Simulation summary

1. amorphous In-Ga oxide (In:Ga = 1:2), O atom (neighbours Ga at 1.86 Å (which has 4 O), Ga at 1.88 Å (5 O), In at 2.14 Å (5 O); 2.71 Å from the defect) at an O vacancy (charge +1; the missing O was bonded to 2 In and 1 Ga; nearest metals Ga at 1.7 Å, In at 2.0 Å, In at 2.3 Å, Ga at 3.4 Å and Ga at 3.4 Å): LAK on r2SCAN geometries (remark: a learned potential made the glass; this form is never the stable one in HSE06) atomic s spin population ρs in the PAW sphere 0.006 electrons, np↑ − np↓ within the atomic PAW sphere 0.041 electrons
2. amorphous InGaZnO4 of low density (5.24 g/cm³), O atom (neighbours Zn at 1.86 Å (which has 4 O), Zn at 1.95 Å (4 O), In at 2.05 Å (5 O); 2.39 Å from the defect) at interstitial H (charge 0; as H on metal; nearest metals Zn at 1.8 Å, Ga at 3.1 Å, Zn at 3.2 Å, In at 3.2 Å and In at 3.3 Å): LAK on r2SCAN geometries (remark: a learned potential made the glass; this form is never the stable one in HSE06) atomic s spin population ρs in the PAW sphere 0.007 electrons, np↑ − np↓ within the atomic PAW sphere 0.149 electrons
3. a-In–Ga–Zn–O with cation ratio In:Ga:Zn = 2:1:2, O atom (neighbours Ga at 1.92 Å (which has 4 O), In at 2.11 Å (5 O), In at 2.21 Å (4 O); 3.25 Å from the defect) at an O vacancy (charge +1; the missing O was bonded to 3 In and 1 Zn; nearest metals In at 2.0 Å, Zn at 2.1 Å, In at 2.2 Å, In at 2.6 Å and Zn at 3.6 Å): HSE06 on r2SCAN geometries (remark: a learned potential made the glass; this form is never the stable one in HSE06) atomic s spin population ρs in the PAW sphere 0.004 electrons, np↑ − np↓ within the atomic PAW sphere 0.036 electrons
4. amorphous Ga-Zn oxide (Ga:Zn = 1:1), O atom (neighbours Ga at 1.84 Å (which has 3 O), Ga at 1.84 Å (4 O), Zn at 1.98 Å (4 O); 2.98 Å from the defect) at an O vacancy (charge +1; the missing O was bonded to 1 Ga and 2 Zn; nearest metals Ga at 1.7 Å, Zn at 2.0 Å, Zn at 2.1 Å, Zn at 2.9 Å and Zn at 3.8 Å): HSE06 on r2SCAN geometries (remark: a learned potential made the glass; this form is never the stable one in HSE06) atomic s spin population ρs in the PAW sphere 0.006 electrons, np↑ − np↓ within the atomic PAW sphere 0.052 electrons
5. amorphous Ga2O3, O atom (neighbours Ga at 1.93 Å (which has 6 O), Ga at 1.95 Å (5 O), Ga at 1.96 Å (5 O), Ga at 2.04 Å (4 O); 4.39 Å from the defect) at an O vacancy holding one H (charge 0; as H on metal; the missing O was bonded to 3 Ga; nearest metals Ga at 1.8 Å, Ga at 2.0 Å, Ga at 2.6 Å, Ga at 2.7 Å and Ga at 3.0 Å): LAK on r2SCAN geometries (remark: a learned potential made the glass; it may ionize in a larger cell; this form is never the stable one in HSE06) atomic s spin population ρs in the PAW sphere 0.008 electrons, np↑ − np↓ within the atomic PAW sphere 0.036 electrons
6. a-In–Ga–Zn–O with cation ratio In:Ga:Zn = 1:3:2, O atom (neighbours Ga at 1.83 Å (which has 4 O), Zn at 1.93 Å (4 O), Zn at 1.96 Å (4 O); 2.37 Å from the defect) at interstitial H (charge 0; as H on metal; nearest metals Zn at 1.8 Å, Ga at 1.9 Å, Ga at 2.8 Å, Ga at 2.8 Å and Zn at 3.1 Å): LAK on r2SCAN geometries (remark: a learned potential made the glass; this form is never the stable one in HSE06) atomic s spin population ρs in the PAW sphere 0.005 electrons, np↑ − np↓ within the atomic PAW sphere 0.203 electrons
7. amorphous In-Ga mixed oxide with a molar In-to-Ga ratio of 3:1, O atom (neighbours In at 2.06 Å (which has 4 O), In at 2.14 Å (5 O), In at 2.30 Å (6 O), In at 2.41 Å (6 O); 2.82 Å from the defect) at an O vacancy (charge +1; the missing O was bonded to 3 In; nearest metals In at 2.1 Å, In at 2.3 Å, In at 2.4 Å, In at 2.8 Å and Ga at 3.7 Å): HSE06 on r2SCAN geometries (remark: a learned potential made the glass; it may ionize in a larger cell; this form is never the stable one in HSE06) atomic s spin population ρs in the PAW sphere 0.009 electrons, np↑ − np↓ within the atomic PAW sphere 0.058 electrons
8. amorphous Ga-Zn mixed oxide with a molar Ga-to-Zn ratio of 2:1, Ga atom (neighbours O at 1.83, 1.86 and 1.87 Å; nearest metal Zn at 2.77 Å; 1.63 Å from the defect) with the most spin in its sphere at an O vacancy (charge +1; the missing O was bonded to 3 Ga; nearest metals Ga at 1.6 Å, Ga at 1.9 Å, Ga at 2.2 Å, Zn at 3.4 Å and Ga at 3.5 Å): HSE06 on r2SCAN geometries (remark: a learned potential made the glass; this form is never the stable one in HSE06) atomic s spin population ρs in the PAW sphere 0.070 electrons, np↑ − np↓ within the atomic PAW sphere 0.093 electrons, local d spin magnetization in the PAW sphere 0.010 electrons
9. a-In–Ga–Zn–O with cation ratio In:Ga:Zn = 4:1:1, In atom (neighbours O at 2.08, 2.11, 2.17, 2.23, 2.39 and 2.54 Å; nearest metal In at 3.22 Å; 6.06 Å from the defect) at an O vacancy (charge +1; the missing O was bonded to 3 In and 2 Zn; nearest metals In at 2.4 Å, Zn at 2.4 Å, In at 2.5 Å, Zn at 2.5 Å and In at 2.6 Å): HSE06 on r2SCAN geometries (remark: a learned potential made the glass; it may ionize in a larger cell; this form is never the stable one in HSE06) atomic s spin population ρs in the PAW sphere 0.004 electrons, np↑ − np↓ within the atomic PAW sphere 0.001 electrons, local d spin magnetization in the PAW sphere 0.001 electrons
10. amorphous In-Ga-Zn oxide (In:Ga:Zn = 1:3:6), Zn atom (neighbours O at 1.96, 2.01, 2.16 and 2.20 Å; H at 1.73 Å; nearest metal Ga at 3.09 Å; 1.73 Å from the defect) at an O vacancy holding one H (charge 0; as H on metal; the missing O was bonded to 1 Ga and 2 Zn; nearest metals Ga at 1.7 Å, Zn at 1.8 Å, Zn at 2.2 Å, Zn at 2.6 Å and Ga at 3.2 Å): HSE06 on r2SCAN geometries (remark: a learned potential made the glass; this form is never the stable one in HSE06) atomic s spin population ρs in the PAW sphere 0.009 electrons, np↑ − np↓ within the atomic PAW sphere 0.018 electrons, local d spin magnetization in the PAW sphere 0.009 electrons
11. amorphous In-Ga mixed oxide with a molar In-to-Ga ratio of 1:1, O atom (neighbours Ga at 1.87 Å (which has 3 O), Ga at 1.88 Å (4 O), In at 2.21 Å (6 O); 2.9 Å from the defect) at an O vacancy (charge +1; the missing O was bonded to 3 In and 1 Ga; nearest metals Ga at 1.8 Å, In at 2.3 Å, In at 2.6 Å, In at 2.7 Å and Ga at 3.6 Å): LAK on r2SCAN geometries (remark: a learned potential made the glass; this form is never the stable one in HSE06) atomic s spin population ρs in the PAW sphere 0.007 electrons, np↑ − np↓ within the atomic PAW sphere 0.062 electrons
12. amorphous Ga-Zn mixed oxide with a molar Ga-to-Zn ratio of 5:1, O atom (neighbours Ga at 1.80 Å (which has 3 O), Ga at 1.82 Å (4 O), Zn at 2.08 Å (5 O); 3.03 Å from the defect) at an O vacancy (charge +1; the missing O was bonded to 2 Ga and 1 Zn; nearest metals Ga at 1.9 Å, Ga at 1.9 Å, Zn at 2.6 Å, Ga at 3.1 Å and Ga at 3.3 Å): HSE06 on r2SCAN geometries (remark: a learned potential made the glass; this form is never the stable one in HSE06) atomic s spin population ρs in the PAW sphere 0.002 electrons, np↑ − np↓ within the atomic PAW sphere 0.060 electrons
13. amorphous In-Ga-Zn oxide (In:Ga:Zn = 1:1:4), In atom (neighbours O at 2.12, 2.15, 2.18 and 2.22 Å; nearest metal Zn at 3.06 Å; 1.7 Å from the defect) with the most spin in its sphere at an O vacancy (charge +1; the missing O was bonded to 2 In and 2 Zn; nearest metals In at 1.7 Å, Zn at 2.0 Å, Zn at 2.3 Å, Ga at 3.0 Å and In at 3.1 Å): HSE06 on r2SCAN geometries (remark: a learned potential made the glass; this form is never the stable one in HSE06) atomic s spin population ρs in the PAW sphere 0.093 electrons, np↑ − np↓ within the atomic PAW sphere 0.070 electrons, local d spin magnetization in the PAW sphere 0.010 electrons